Simulation summary

When solid Hf(C5H5)2(Me)Cl (molecular crystal, space group P21/c, 4 formula units per primitive cell, hypothetical packing copied from the Zr analogue, an ordered model of a disordered crystal) is calculated with PBE0-D4//rev-vdW-DF2 (remark: the same calculation in rev-vdW-DF2 missed its lab check on differences between like compounds), the electronic sublimation energy (no vibrational corrections) is 88.6 kJ/mol, the ΔH_sub(298 K) estimated as ΔE_static − 2RT is 83.6 kJ/mol and the D4 contribution to ΔE_sub (static) is 86.3 kJ/mol.
When the reaction Mo(CO)6 → Mo(CO)5* + CO at a full inhibitor layer of trimethoxy(phenyl)silane (bound by SiPh(OMe)3 + H* → SiC8H11O2* + CH4O; 2.1 per nm²) on a-SiO2 with an OH site density of 4.1 sites/nm² (1.45 nm² cell, gas at 10 Pa) is calculated with transition-state theory on rev-vdW-DF2//r²SCAN+rVV10 (remark: not checked against measurements; from a constrained structure, not a true saddle; one patch of a glass that a learned potential made; the slab has a lower form; with estimated vibrations), the log10 of the first-order rate constant for reaction of the adsorbed species, in s⁻¹, at 250 °C is -7.8.